First-principles data

Within r2SCAN+rVV10, the reaction AsH3(g) → AsH2* + H* (dissociative adsorption; AsH2 goes to the In atom and H to the P atom) at two top atoms that face each other across a trough (bare In and bare P) on clean (110) surface of InP (1.47 nm² cell) is found to have a TS bond length of the new As-In bond of 2.70 Å, a TS bond length of the new H-P bond of 1.71 Å, a TS bond length of the scissile As-H bond of 1.84 Å and a lower bound on the imaginary frequency of the transition state of 640 1/cm.

the gas-phase abstraction SiCl(CH3)3 + OH → SiCl(CH2)(CH3)2 + H2O was studied in ωB97X-D3(BJ), where its activation entropy at 298 K and 1 bar relative to the separated reactants on the doublet surface equals -125.6 J/(mol K) and its ZPE correction to the doublet barrier height measured from the isolated reactants equals -5.9 kJ mol⁻¹.

Within r2SCAN+rVV10, the ligand transfer F* + SiCl3(CH3) → Cl* + SiFCl2(CH3), which hands Cl to a top Li atom (originally bonded to 5 F) on LiF(100) slab (1.18 nm² cell) (remark: this method missed its lab check on barriers; a lower path may exist) is found to have an energy barrier from the adsorbed state of 0.95 eV, a transition-state energy vs. reactants at infinite separation of 0.55 eV and a reverse barrier from an intermediate of 0.08 eV.

Within r2SCAN+rVV10, one Cl2 molecule in amorphous GeS2 (remark: not checked against measurements; a learned potential made the glass; for the intact gas, which may also react with the glass; in some cells the gas reacts beyond the saddle, or the barrier is only a lower bound for its path, or one of the path's saddles is unconfirmed, so the barrier may be too low) is found to have a median E$_{a}$ for permeation (highest transition state on the easiest route through the glass vs. the free gas, n = 5 cells) of 0.59 eV, an activation energy for permeation with ZPE correction (peak of the most favourable route through the glass, measured from the free gas, median across 5 cells) of 0.62 eV, a migration barrier from the lowest-energy site to the highest saddle point on the most favorable path through the glass, median across 5 simulation cells of 1.33 eV and a diffusion activation barrier E$_{D}$ with zero-point vibrational energy (deepest well to the highest point on the easiest path through the amorphous matrix, median for 5 cells) of 1.33 eV.

Within transition-state theory on r2SCAN+rVV10, a lone Zr adatom at a square-microfaceted A step on Cu(111) (remark: this method missed its lab check on barriers; the adatom is metastable, as it's lower once it enters or rearranges the surface) is found to have a k$_{hop}$,down per path (T = 25 °C) of 6.1e-07 s⁻¹, a k$_{hop}$,down per path (T = 100 °C) of 0.0031 s⁻¹, a k$_{hop}$,down per path (T = 250 °C) of 51 s⁻¹ and a k$_{hop}$,down per path (T = 400 °C) of 11000 s⁻¹.

Within r2SCAN, an O atom (bonded to 2 Ga and 1 Zn; 3.74 Å from the defect) at interstitial H (charge +1; as a hydroxyl; nearest metals Zn at 2.2 Å, Zn at 2.4 Å, Ga at 2.4 Å, In at 2.7 Å and Zn at 2.8 Å) in a-In–Ga–Zn–O with cation ratio In:Ga:Zn = 1:3:6 (remark: such values missed their lab check; a learned potential made the glass) is found to have an oxygen-17 quadrupolar coupling C_Q of 3.88 MHz and a quadrupolar asymmetry parameter η$_{Q}$ of 0.78.

Within HISS, substitutional Cl at the O site in a-InGaZnO with In:Ga:Zn = 5:1:3 (at an O site originally bonded to Ga at 1.88 Å, In at 2.16 Å, In at 2.18 Å, In at 2.23 Å) (remark: a learned potential made the glass; not checked against measurements; one site in one model) is found to have a Fermi level, counted upwards from the conduction band minimum, at which the ion takes two electrons and parts into a neutral O vacancy and a distant ion (charge +1) of 0.13 eV.

the reaction Al(C2H5)3Cl* → Al(C2H5)3* + Cl* on Al-terminated Ni2Al3(10-11) was studied in harmonic transition-state theory on rev-vdW-DF2 (remark: this method missed its lab check on barriers; no saddle, and the path may rise further; a reactant or product has no intact minimum), where its log10(k$_{f}$/s⁻¹) at 200 °C equals 8.6, its log10(k$_{f}$/s⁻¹) at 300 °C equals 9.6 and its log10(k$_{f}$/s⁻¹) at 400 °C equals 10.3.